Calculations on Co2Ni3PtGe6 (Pm) with DFT-r2SCAN yield a mean first-shell distance ⟨R⟩ for the Ge site of 2.598 Å.